Simulation summary

We ran HSE on a P interstitial in ordered Ge0.25Si0.75 in P-4m2 (alloy with an ordered atomic arrangement) (remark: a lower state may be missing; a charge may not be stable; this method missed its lab check on levels) and found that its zero phonon line (hole capture at charge 0) is 0.46 eV.
We ran r²SCAN with HSE06 band edges + a polaron self-interaction correction on a Li-on-Ga substitution in ordered Ga0.125Al0.875N in Cm (alloy with an ordered atomic arrangement) and found that its zero phonon line (electron capture at charge -1) is 3.07 eV, its relaxation energy (electron capture at charge -1) is 0.74 eV, its mean phonon energy (electron capture at charge -1) is 76 meV, its lower bound on the Huang Rhys factor (electron capture at charge -1) is 9.8, its classical barrier to nonradiative capture (electron capture at charge -1) is 1.83 eV and its emission width at 300 K (electron capture at charge -1) is 0.59 eV.
We ran DD-RSH-CAM on a Br-on-O substitution in ordered Hf0.5Zr0.5O2 in P21 (ordered alloy, 2a site coordinated by 2 Zr, 1 Hf and 1 O at an average distance of 2.21 Å) (remark: the carriers may be the host's own; a charge may not be stable; this method missed its lab check on levels) and found that its zero phonon line (hole capture at charge 0) is 5.66 eV, its relaxation energy (hole capture at charge 0) is 0.80 eV, its mean phonon energy (hole capture at charge 0) is 71 meV, its lower bound on the Huang Rhys factor (hole capture at charge 0) is 11.2, its classical barrier to nonradiative capture (hole capture at charge 0) is 7.37 eV and its emission peak if radiative (hole capture at charge 0) is 4.86 eV.
We ran r²SCAN with HSE06 band edges + a polaron self-interaction correction on Ba on Sc's site in cubic Sc2O3 in Ia-3 (on the 8a site with 6 O neighbours at a mean 2.12 Å) (remark: a charge may not be stable; this method missed its lab check on levels) and found that its zero phonon line (electron capture at charge 0) is 4.54 eV, its relaxation energy (electron capture at charge 0) is 1.20 eV, its mean phonon energy (electron capture at charge 0) is 64 meV, its lower bound on the Huang Rhys factor (electron capture at charge 0) is 18.7, its classical barrier to nonradiative capture (electron capture at charge 0) is 2.32 eV and its emission width at 300 K (electron capture at charge 0) is 0.71 eV.
We ran DD-RSH-CAM on interstitial Pt in HfSiO4 in I41/amd (remark: a lower state may be missing; this method missed its lab check on levels) and found that its zero phonon line (electron capture at charge +1) is 4.58 eV, its relaxation energy (electron capture at charge +1) is 1.70 eV, its mean phonon energy (electron capture at charge +1) is 64 meV, its lower bound on the Huang Rhys factor (electron capture at charge +1) is 26.4, its classical barrier to nonradiative capture (electron capture at charge +1) is 1.22 eV and its emission peak if radiative (electron capture at charge +1) is 2.88 eV.
When a P interstitial in ordered Mg0.5Zn0.5Se in P-4m2 (alloy with an ordered atomic arrangement) is calculated with DD-RSH-CAM (remark: a lower state may be missing; a charge may not be stable; this method missed its lab check on levels), the zero phonon line (hole capture at charge 0) is 1.97 eV and the relaxation energy (hole capture at charge 0) is 1.54 eV.
We ran r²SCAN with HSE06 band edges on a H-on-P substitution in ordered Ga0.25Al0.75P in P-43m (alloy with an ordered atomic arrangement) and found that its zero phonon line (hole capture at charge +1) is 1.16 eV, its relaxation energy (hole capture at charge +1) is 0.64 eV, its mean phonon energy (hole capture at charge +1) is 38 meV, its lower bound on the Huang Rhys factor (hole capture at charge +1) is 16.9, its classical barrier to nonradiative capture (hole capture at charge +1) is 0.10 eV and its emission width at 300 K (hole capture at charge +1) is 0.46 eV.
When an Ag-on-Be substitution in wurtzite beryllia in P63mc is calculated with r²SCAN with HSE06 band edges (remark: this method missed its lab check on levels), the zero phonon line (electron capture at charge 0) is 6.41 eV, the relaxation energy (electron capture at charge 0) is 1.08 eV, the mean phonon energy (electron capture at charge 0) is 97 meV, the lower bound on the Huang Rhys factor (electron capture at charge 0) is 11.2, the classical barrier to nonradiative capture (electron capture at charge 0) is 6.54 eV and the emission width at 300 K (electron capture at charge 0) is 0.78 eV.
We ran DD-RSH-CAM on a Pd-on-Al substitution in ordered In0.75Al0.25As in P-43m (alloy with an ordered atomic arrangement) and found that its zero phonon line (hole capture at charge -1) is 0.60 eV.
We ran DD-RSH-CAM on a W-on-Ga substitution in ordered Ga0.75Al0.25P in P-43m (alloy with an ordered atomic arrangement) and found that its zero phonon line (hole capture at charge 0) is 1.29 eV, its relaxation energy (hole capture at charge 0) is 0.11 eV, its emission peak if radiative (hole capture at charge 0) is 1.18 eV and its emission width at 300 K (hole capture at charge 0) is 0.18 eV.
When an Al-on-Ge substitution in ordered GeSe0.25S0.75 in P-1 (atomically ordered alloy, substitution at the 2i Wyckoff site, 3 neighbouring S atoms, average site–S distance 2.44 Å) is calculated with DD-RSH-CAM (remark: a charge may not be stable; this method missed its lab check on levels), the zero phonon line (hole capture at charge -1) is 0.81 eV, the relaxation energy (hole capture at charge -1) is 0.45 eV, the mean phonon energy (hole capture at charge -1) is 19 meV, the lower bound on the Huang Rhys factor (hole capture at charge -1) is 23.9 and the classical barrier to nonradiative capture (hole capture at charge -1) is 0.07 eV.
We ran r²SCAN with HSE06 band edges on a Mn-on-Al substitution in ordered AlSb0.125As0.875 in F-43m (ordered alloy, 16e site, 3 As + 1 Sb neighbours at a mean 2.49 Å) (remark: this method missed its lab check on levels) and found that its zero phonon line (hole capture at charge -1) is 0.84 eV, its relaxation energy (hole capture at charge -1) is 0.13 eV, its mean phonon energy (hole capture at charge -1) is 36 meV, its lower bound on the Huang Rhys factor (hole capture at charge -1) is 3.6, its classical barrier to nonradiative capture (hole capture at charge -1) is 0.95 eV and its emission width at 300 K (hole capture at charge -1) is 0.21 eV.
We ran DD-RSH-CAM on a Bi-on-Te substitution in ordered Mg0.75Cd0.25Te in P-43m (alloy with an ordered atomic arrangement) (remark: this method missed its lab check on levels) and found that its zero phonon line (electron capture at charge 0) is 1.93 eV, its relaxation energy (electron capture at charge 0) is 0.48 eV, its mean phonon energy (electron capture at charge 0) is 25 meV, its lower bound on the Huang Rhys factor (electron capture at charge 0) is 19.3, its classical barrier to nonradiative capture (electron capture at charge 0) is 1.08 eV and its emission peak if radiative (electron capture at charge 0) is 1.44 eV.
We ran r²SCAN with HSE06 band edges + a polaron self-interaction correction on a Cu-on-In substitution in ordered In0.5Al0.5P in P-4m2 (remark: this method missed its lab check on levels) and found that its zero phonon line (electron capture at charge -1) is 1.04 eV, its relaxation energy (electron capture at charge -1) is 0.14 eV, its mean phonon energy (electron capture at charge -1) is 35 meV, its lower bound on the Huang Rhys factor (electron capture at charge -1) is 4.1, its classical barrier to nonradiative capture (electron capture at charge -1) is 1.37 eV and its emission width at 300 K (electron capture at charge -1) is 0.22 eV.
We ran r²SCAN with HSE06 band edges on a Pd-on-Nb substitution in ferroelectric LN (remark: a charge may not be stable) and found that its zero phonon line (hole capture at charge -2) is 3.16 eV, its relaxation energy (hole capture at charge -2) is 0.93 eV, its mean phonon energy (hole capture at charge -2) is 77 meV, its lower bound on the Huang Rhys factor (hole capture at charge -2) is 12.0, its classical barrier to nonradiative capture (hole capture at charge -2) is 1.34 eV and its emission width at 300 K (hole capture at charge -2) is 0.66 eV.
When a C-on-Al substitution in ordered AlSb0.75As0.25 in P-43m (alloy with an ordered atomic arrangement) is calculated with DD-RSH-CAM (remark: this method missed its lab check on levels), the zero phonon line (hole capture at charge 0) is 0.78 eV, the relaxation energy (hole capture at charge 0) is 0.16 eV, the mean phonon energy (hole capture at charge 0) is 27 meV, the lower bound on the Huang Rhys factor (hole capture at charge 0) is 5.8, the classical barrier to nonradiative capture (hole capture at charge 0) is 0.64 eV and the emission peak if radiative (hole capture at charge 0) is 0.63 eV.
We ran HSE on a Ta interstitial in ordered ZnSe0.25S0.75 in P-43m (alloy with an ordered atomic arrangement) (remark: a lower state may be missing; this method missed its lab check on levels) and found that its zero phonon line (hole capture at charge +1) is 2.20 eV, its relaxation energy (hole capture at charge +1) is 0.85 eV, its mean phonon energy (hole capture at charge +1) is 19 meV, its lower bound on the Huang Rhys factor (hole capture at charge +1) is 43.7, its classical barrier to nonradiative capture (hole capture at charge +1) is 0.54 eV and its emission peak if radiative (hole capture at charge +1) is 1.35 eV.
When P on Cd's site in zinc-blende CdTe in F-43m is calculated with r²SCAN+rVV10 with HSE06 band edges + a polaron self-interaction correction, the zero phonon line (hole capture at charge 0) is 1.02 eV, the relaxation energy (hole capture at charge 0) is 0.66 eV, the mean phonon energy (hole capture at charge 0) is 15 meV, the lower bound on the Huang Rhys factor (hole capture at charge 0) is 43.8 and the classical barrier to nonradiative capture (hole capture at charge 0) is 0.05 eV.
We ran DD-RSH-CAM on a Cr interstitial in silicon carbodiimide nitride in Aea2 (remark: a lower state may be missing; this method missed its lab check on levels) and found that its zero phonon line (electron capture at charge +2) is 3.90 eV, its relaxation energy (electron capture at charge +2) is 1.09 eV, its mean phonon energy (electron capture at charge +2) is 95 meV, its lower bound on the Huang Rhys factor (electron capture at charge +2) is 11.5, its classical barrier to nonradiative capture (electron capture at charge +2) is 1.80 eV and its emission peak if radiative (electron capture at charge +2) is 2.81 eV.
We ran HSE on a Hf-on-Ga substitution in luzonite Ga0.75Al0.25As (alloy with an ordered atomic arrangement) (remark: this method missed its lab check on levels) and found that its zero phonon line (hole capture at charge 0) is 1.35 eV, its relaxation energy (hole capture at charge 0) is 0.09 eV, its emission peak if radiative (hole capture at charge 0) is 1.26 eV and its emission width at 300 K (hole capture at charge 0) is 0.16 eV.
When a Ru interstitial in rhombohedral barium titanium oxide is calculated with DD-RSH-CAM (remark: a lower state may be missing; this method missed its lab check on levels), the zero phonon line (hole capture at charge +2) is 2.70 eV, the relaxation energy (hole capture at charge +2) is 1.19 eV, the mean phonon energy (hole capture at charge +2) is 62 meV, the lower bound on the Huang Rhys factor (hole capture at charge +2) is 19.2, the classical barrier to nonradiative capture (hole capture at charge +2) is 0.48 eV and the emission peak if radiative (hole capture at charge +2) is 1.51 eV.
When Ir on Sn's site in Zn2SnO4 in P4122 is calculated with r²SCAN with HSE06 band edges, the zero phonon line (hole capture at charge 0) is 1.74 eV, the relaxation energy (hole capture at charge 0) is 0.63 eV, the mean phonon energy (hole capture at charge 0) is 64 meV, the lower bound on the Huang Rhys factor (hole capture at charge 0) is 9.9, the classical barrier to nonradiative capture (hole capture at charge 0) is 0.49 eV and the emission width at 300 K (hole capture at charge 0) is 0.51 eV.
We ran r²SCAN with HSE06 band edges on Ag on Mg's site in MgAl2O4 spinel in Fd-3m (remark: this method missed its lab check on levels) and found that its zero phonon line (electron capture at charge 0) is 4.27 eV, its relaxation energy (electron capture at charge 0) is 0.96 eV, its mean phonon energy (electron capture at charge 0) is 87 meV, its lower bound on the Huang Rhys factor (electron capture at charge 0) is 11.0, its classical barrier to nonradiative capture (electron capture at charge 0) is 2.86 eV and its emission width at 300 K (electron capture at charge 0) is 0.70 eV.
We ran HSE on a Pd-on-Mg substitution in ordered Mg0.25Zn0.75Se in P-43m (alloy with an ordered atomic arrangement) and found that its zero phonon line (hole capture at charge -1) is 1.43 eV, its relaxation energy (hole capture at charge -1) is 0.32 eV, its mean phonon energy (hole capture at charge -1) is 20 meV, its lower bound on the Huang Rhys factor (hole capture at charge -1) is 16.0, its classical barrier to nonradiative capture (hole capture at charge -1) is 0.99 eV and its emission peak if radiative (hole capture at charge -1) is 1.12 eV.